Simulation summary

amorphous In-Ga-O with In:Ga = 1:1, O atom (bonded to 2 In and 1 Ga; 1.44 Å from the defect) at interstitial H (charge +1; as a hydroxyl; nearest metals Ga at 2.4 Å, Ga at 2.7 Å, In at 2.8 Å, In at 2.8 Å and In at 2.8 Å) / LAK on r²SCAN geometries (remark: such values missed their lab check; a learned potential made the glass) / ¹⁷O QCC (C_Q) 2.15 MHz
gas-phase ion-pair formation e⁻ + MoCl5(OSiMe3) → MoCl5⁻ + OSiMe3⁺ (rearranged) + e⁻ / r²SCAN-D4//ωB97X-D3(BJ) (remark: not checked against measurements) / thermodynamic threshold (T = 0 K) 5.01 eV
adsorbate-free Mo(110), Zn atom (bonded to 2 C, and to 4 Mo of the surface) of intact adsorbed ZnMe2, coverage 0.89 per nm² / PBEsol ΔSCF on r²SCAN+rVV10 geometries (remark: not checked against measurements; at best metastable, as a reacted form is lower) / core-level Zn 2p3/2 binding-energy shift (relative to Zn bonded to 2 C in gaseous ZnMe2, after adding the adsorbate-free surface's work function) -2.67 eV
BN in No. 216, O_N-V_B associate, charge -1, spin 1/2, about Cs symmetry, nucleus: O with 3 B at 1.52 Å, part of the defect, 2.82 Å from the atom with the most spin / PBEsol on HSE06 geometries / ¹⁷O A_iso 2.15 MHz / ¹⁷O anisotropic hfi parameter (A∥ − a)/2 -0.27 MHz / ¹⁷O NQCC 8.20 MHz / ∫(ρ↑ − ρ↓) dV over the atom's Voronoi cell 0.003 electrons
non-crystalline In–Ga–Zn oxide with [In]:[Ga]:[Zn] = 2:3:1, O atom (bonded to 1 In, 1 Ga and 1 Zn; 3.98 Å from the defect) at interstitial H (charge +1; as a hydroxyl; nearest metals Zn at 2.3 Å, Ga at 2.6 Å, In at 2.6 Å, In at 2.7 Å and Ga at 2.9 Å) / HSE06 on r²SCAN geometries (remark: such values missed their lab check; a learned potential made the glass) / ¹⁷O QCC (C_Q) 6.39 MHz
beta-Ga₂O₃, Zn_Ga-Zr_Ga associate, charge +1, spin 1/2, on the Ga site with 4 O at a mean 1.84 Å and the Ga site with 6 O at a mean 2.00 Å, about C1 symmetry, nucleus: Ga with 4 O at 1.83 to 1.88 Å, 3.25 Å from the atom with the most spin / HSE06 (remark: the isotropic part lacks core polarization) / isotropic hyperfine parameter a(⁶⁹Ga) -29.1 MHz / Ga-69 dipolar hyperfine constant A_dip (A∥ = A_iso + 2A_dip) 0.50 MHz
monolayer PtSSe on monolayer GaS, S-Pt-Se from the bottom, in AbbA AcB stacking, sites lettered from the bottom, anions in capitals, strained to a common lattice / optB86b-vdW (remark: not checked against measurements) / electrostatic potential jump from the vacuum below to the vacuum above 632.9 mV
bare (110) surface of RuAl, ordered monolayer of the carboxylic acid C13H26O2 (R-COOH → RCOO* + ½ H2, R = dodecyl), 3.19 molecules per nm², 2 per cell / rev-vdW-DF2 (remark: not checked against measurements; r2SCAN+rVV10's magnetism here may be an artefact) / ΔE_rxn per molecule (vs uncoated surface + gas, negative if favourable) -2.20 eV / area-normalised energy of reaction between the uncoated substrate and the vapour (negative when exothermic) -7.0 eV/nm² / work function of the bare surface 4.95 eV
inward migration of atomic phosphorus at the (111) surface of palladium, 1.7 P atoms/nm², from its most stable site on the surface to that up to 2.15 Å deep / RPBE on rescaled rev-vdW-DF2 geometries (remark: not checked against measurements) / overall activation energy (no ZPE) 0.85 eV
O vacancy close to the Ge(001)/GeO₂ interface, 0.6 Å into the amorphous GeO2 from interface 1, total charge 0, reaction: among the atoms of Ge-Ge + NH3, a step that breaks N-H and forms Ge-H / r²SCAN+rVV10 (remark: one path at one site in one model; an end point may not be fully relaxed; the path dips below its start; not checked against measurements) / energy difference between final and initial states, E_f − Ei 0.05 eV
non-crystalline In–Ga–Zn oxide with [In]:[Ga]:[Zn] = 1:2:1, Zn atom (bonded to 4 O; 3.84 Å from the defect) at an O vacancy holding one H (charge +1; as H on metal; the missing O was bonded to 1 In and 2 Ga; nearest metals Ga at 1.6 Å, Ga at 2.8 Å, In at 2.8 Å, In at 2.9 Å and Zn at 3.2 Å) / r2SCAN (remark: such values missed their lab check; a learned potential made the glass; the sign means little, as η is near 1) / C_Q(⁶⁷Zn) -14.6 MHz / electric-field-gradient (EFG) asymmetry η 0.90
NbN in No. 187, vacancy-assisted Ni migration, on N's site, paired with a vacancy of N / r2SCAN / Q_Bader(Ni), lowest-energy state -1.07 e / local magnetic moment on Ni in the most stable configuration 0 μB / relaxation volume Ω_rel of the lowest-energy state 9.1 Å3 / shortest Ni–Nb interatomic distance in the most stable configuration 2.24 Å / shortest Ni–N interatomic distance in the most stable configuration 2.76 Å
the aqueous cleavage of the Si-Cl bond of Si(OH)3-Cl by water (helped by HF), 3 further explicit waters, etchant at 1 mol/L, direct path with no adduct / DLPNO-CCSD(T)/CBS//B3LYP-D4 plus ωB97M-V/SMD solvation (remark: this method missed its lab check) / free energy of the pre-reaction complex with respect to the isolated reactants at 25 °C 22.7 kJ/mol
Si, Pt_Si-S_Si associate, charge +1, spin 1/2, about C1 symmetry, nucleus: Si with 1 Pt at 2.33 Å and 3 Si at 2.34 to 2.41 Å, 2.33 Å from the atom with the most spin / HSE06 (remark: the isotropic part lacks core polarization) / eigenvalue of A(²⁹Si) closest to zero -28.3 MHz / ²⁹Si principal hyperfine coupling constant (intermediate in magnitude) -30.2 MHz / largest-magnitude principal value of the ²⁹Si hyperfine tensor -51.6 MHz
one V atom on a free-standing trigonal-prismatic (1H) WS₂ monolayer with two adjacent S top-bottom pairs missing / r²SCAN+rVV10 (remark: this method missed its lab check) / penetration transition-state energy vs. free atom -2.15 eV / transition-state energy for passing through the sheet, relative to bulk V 2.76 eV / transition-state energy for passing through the sheet, relative to an adatom on the pristine sheet -0.21 eV
entrance-channel complex of the gas-phase Nb(CH₃)₃Cl₂ + BH₃ → NbH(CH₃)₂Cl₂ + BH₂CH₃ exchange reaction, singlet / ωB97X-D3(BJ) / S_rel (298 K, 1 bar, separated reactants as zero) -172.7 J/(mol K) / Nb–B bond length (additional bond between the reactants) 2.33 Å / Mayer bond order of the additional Nb–B bond between the two reactants 0.44 / Nb–H bond length (additional bond between the reactants) 2.01 Å / Mayer bond order of the additional Nb–H bond between the two reactants 0.27 / Cl–B bond length (additional bond between the reactants) 1.86 Å
c-BN:Si (F-43m) with Si_N on 1.56% of N sites, 1.3×10²¹ cm⁻³, periodic array of neutral dopants, at the undoped r2SCAN lattice, site symmetry 3m, no spin-orbit coupling / TASK on r²SCAN geometries (remark: not checked against measurements; another form is close in energy, and other methods may prefer it) / calculated mean energy of the majority-spin Si p level in the gap relative to the VBM 1.63 eV / calculated bottom of the majority-spin Si p level in the gap above the valence band edge 1.32 eV / calculated top of the majority-spin Si p impurity band in the band gap, measured from the valence band maximum 1.88 eV / occupancy of the majority-spin Si p level in the band gap 100 % / Si weight of the majority-spin Si p gap level 26 %
Sn-substituted AlSb (F-43m, Al-site dopant fraction 6.25%, dopant concentration 1.1×10²¹ cm⁻³), periodic array of neutral dopants, at the undoped r2SCAN+rVV10 lattice, no spin-orbit coupling / LAK on r²SCAN geometries (remark: not checked against measurements; its carriers are neither clearly free nor bound) / mag. moment/dopant 0.76 μB / local magnetization on Sn 0.08 μB / magnetic moment on the neighbours of Sn 0.27 μB
non-crystalline In–Ga–Zn oxide with [In]:[Ga]:[Zn] = 1:3:6, nearest metal to an H on metal at an O vacancy holding two H (charge 0) / LAK on r²SCAN geometries (remark: such values missed their lab check; a learned potential made the glass) / magnitude of the ⁶⁷Zn quadrupole coupling constant C_Q, averaged over 7 sites where the metal is Zn 30.6 MHz / smallest absolute ⁶⁷Zn quadrupole coupling constant C_Q among 7 sites occupied by Zn 13.6 MHz / largest absolute ⁶⁷Zn quadrupole coupling constant C_Q among 7 sites occupied by Zn 45.8 MHz / site-to-site variation in the absolute ⁶⁷Zn quadrupole coupling constant C_Q (1σ, 7 zinc sites) 11.3 MHz
N₂H₄(ads) → 2 NH₂(ads) on Ir(211) with 12.8 preadsorbed F atoms per nm², 1.09 nm² cell / r²SCAN+rVV10//rev-vdW-DF2 (remark: not checked against measurements; the layer rearranges into a higher form than its reference, and a lower one may exist) / reaction energy at infinite separation of the adsorbed species -0.45 eV
Si-N bond breaking by OH⁻(aq) in SiCN modeled as a SiF₃-N(CH₃)₂ cluster, 3 further explicit waters, etchant at 1 mol/L, associative path / ωB97M-V/C-PCM//B3LYP-D4 (remark: this method missed its lab check) / free energy of the pre-reaction complex with respect to the isolated reactants at 25 °C 43.3 kJ/mol / Gibbs free energy of the first transition state (Si-O bond formation and H transfer) relative to the separated reactants at 25 °C 46.7 kJ/mol / ΔG for forming the first intermediate, an adduct, from the separate reactants at 25 °C -55.1 kJ/mol / G_rel of the 2nd TS (H transfer, 25 °C, reference: reactants at infinite separation) -41.7 kJ/mol / second-intermediate free energy referenced to the free reactants (adduct, 25 °C) -57.9 kJ/mol / Gibbs free energy change at 25 °C from the separated reactants to the third transition state (2 H transfers) -51.8 kJ/mol
Ge–Ge bond rupture on H₂O attack in aqueous medium (germanium represented by the cluster GeH₂(GeH₃)–GeH₃), 2 further explicit waters, in pure water, direct path with no adduct / r²SCAN-D4/SMD//B3LYP-D4 (remark: this method missed its lab check; ωB97M-V's barriers for Ge and SiGe are far above those from measured etch rates) / effective activation Gibbs energy at 25 °C (maximum rise above the lowest preceding minimum, reactants included) 168.1 kJ/mol / log10 of the reaction rate per bond in 1/s from the Eyring equation for pure water at 25 °C -16.7
amorphous In-Ga-Zn oxide (In:Ga:Zn = 3:2:1), Ga atom (neighbours O at 1.83, 1.89, 1.95 and 2.08 Å; H at 1.79 Å; nearest metal In at 3.06 Å; 1.79 Å from the defect) at an O vacancy holding one H (charge +1; as H on metal; the missing O was bonded to 1 In, 1 Ga and 1 Zn; nearest metals Ga at 1.8 Å, In at 2.1 Å, Zn at 2.3 Å, Ga at 3.1 Å and In at 3.7 Å) / r²SCAN ΔSCF (remark: not checked against measurements; a learned potential made the glass; without the cell's charged background, about 0.2 eV higher per unit of positive charge) / Ga 2p core-level shift (CLS) from the mean Ga binding energy in the pristine film 0.43 eV
reaction N2H4* → 2 NH2* on Ru(0001) precovered with 1.3 hfac per nm², 1.59 nm² cell, hfac: hexafluoroacetylacetonate / harmonic transition-state theory on RPBE//rev-vdW-DF2 (remark: any barrier to entering the layer is left out) / log10 of the reactive sticking probability at 300 °C, assuming no blocking by the layer 0.0